## amorphous In-Ga mixed oxide with a molar In-to-Ga ratio of 3:1, O atom (bonded to 2 In and 2 Ga; 2.84 Å from the defect) at interstitial H (charge -1; as H on metal; nearest metals Ga at 1.6 Å, In at 2.3 Å, In at 3.0 Å, Ga at 3.4 Å and In at 3.5 Å)
DFT-r2SCAN results
remark: such values missed their lab check; a learned potential made the glass; usually not the lowest form at this charge; includes a lasting rearrangement of the glass
quadrupole coupling C_Q of ¹⁷O: -3.05 MHz
field-gradient asymmetry η: 0.66

## reaction Al(CH3)* → Al* + CH3* on Al/Rh-terminated RhAl(110) precovered with 15.8 Al per nm², surface cell area 1.01 nm²
optB88-vdW//rev-vdW-DF2 results
remark: the same calculation in rev-vdW-DF2 missed its lab check on clean surfaces' barriers
energy of the transition state less that on the clean surface, both relative to the gas: 0.64 eV

## amorphous mixed oxide of indium, gallium and zinc in the atomic proportions 2:1:3, O atom (bonded to 3 In and 1 Zn at 2.05 to 2.29 Å), pristine structure from quench run 6
HSE06 on r2SCAN geometries results
remark: such values missed their lab check; a learned potential made the glass
quadrupole coupling C_Q of ¹⁷O: -1.95 MHz

## single Mn adatom at a square-microfacet (A-type) step on the Ag(111) surface
transition-state theory on RPBE with r2SCAN+rVV10's prefactor results
remark: the same calculation in r2SCAN+rVV10 missed its lab check on barriers; the adatom is metastable, as it's lower once it enters or rearranges the surface
rate per path of descending the step by a hop (25 °C): 4.4e+06 s⁻¹
rate per path of descending the step by a hop (100 °C): 6e+07 s⁻¹
rate per path of descending the step by a hop (250 °C): 1.2e+09 s⁻¹
rate per path of descending the step by a hop (400 °C): 6.1e+09 s⁻¹